Computed values

F6 Rb1 Rh1 Sr1 (space group F-43m) by DFT (LDA) (remark: without LO-TO splitting) => top optical phonon 582 cm-1
S1 Te5 Ti4 (space group C2/m) by PET-MAD-S 1.6 (machine-learned potential) (remark: without LO-TO splitting) => top optical phonon 387 cm-1
Cu1 Hg2 In1 S4 (space group Cm) by PET-MAD-S 1.6 (machine-learned potential) (remark: without LO-TO splitting) => top optical phonon 316 cm-1
Al1 Ga4 Sb5 (space group Cm) by DFT-PBEsol (remark: doubtful: it relaxed to a cell whose proportions differ from the given one's by over 8%; without LO-TO splitting) => top optical phonon 322 cm-1
C3NH5Cl, isolated sheet by DFT-PBEsol (remark: without LO-TO splitting) => top optical phonon 3110 cm-1
Al1 La1 Ru1 (space group C2/m) by DFT-PBEsol (remark: without LO-TO splitting) => top optical phonon 325 cm-1
Rb2CaSnTe4 (space group I-42m) by DFT-r2SCAN (remark: without LO-TO splitting) => top optical phonon 200 cm-1
Pd3 S8 Sb2 (space group P-3m1) by rVV10 (remark: without LO-TO splitting) => top optical phonon 403 cm-1
Ag1 Pt4 Zn3 (space group I4/mmm) by MACE-MPA-0 (machine-learned potential) (remark: without LO-TO splitting) => top optical phonon 189 cm-1
PuSi (space group Pm-3m) by DFT-r2SCAN (remark: doubtful; without LO-TO splitting) => top optical phonon 199 cm-1
Hg4 Pb1 Se1 Te4 (space group Imm2) by PET-OMat-S (machine-learned potential) (remark: without LO-TO splitting) => top optical phonon 129 cm-1
Au2 Cu1 Ta1 (space group P4/mmm) by PET-OMat-S (machine-learned potential) (remark: without LO-TO splitting) => top optical phonon 174 cm-1
Ti2Co2Cu2InAl (space group P-4m2) by SevenNet-l3i5 (machine-learned potential) (remark: without LO-TO splitting) => top optical phonon 297 cm-1
Ca2 F2 Se1 (space group P-3m1) by DFT (LDA) (remark: without LO-TO splitting) => top optical phonon 322 cm-1
Hg1 Pb2 Se4 Sn1 (space group P2/m) by MACE-MPA-0 (machine-learned potential) (remark: without LO-TO splitting) => top optical phonon 136 cm-1
Fe3Pd2Pt4Ni3 (space group P2/m) by PET-OMat-S (machine-learned potential) (remark: without LO-TO splitting) => top optical phonon 231 cm-1